## triclinic TcAl6InAg8F32 (space group P-1, triclinic)
r²SCAN results
modulus of rigidity (G): 20 GPa
Young's modulus E: 54 GPa